fergusonite YNbO4 (C2/c), Mg on Y's site, in the growth that favours it most
functional: r2SCAN with HSE06 band edges
ΔH_f (E_F = E_VBM + E_g/2): 0.77 eV

Cd2ZnS3 (Imm2), (010) surface, ending in CdS over ZnS, from the bulk band edges
functional: HSE06
conduction band minimum below the vacuum level: 4.23 eV